{"formula": "(101) surface of α-cristobalite SiO₂ with 4.9 Q³ silanols/nm²", "case": "gain peak (mostly the bend of OH bonded to Hf and O) in the infrared difference spectrum (after less before, reacting groups only, field normal to the surface, 20 cm-1 line width) of the step O-HfCl3* + H2O2 → O-HfCl2(OOH)* + HCl (earlier: HfCl4 binds at O-H and loses Cl as HCl), 1.6 nm² cell", "xc": "r2SCAN+rVV10", "remark": "not checked against measurements; the product may have lower forms", "gain in integrated IR intensity per cell, taken as that of one line of matching height [km/mol]": 14}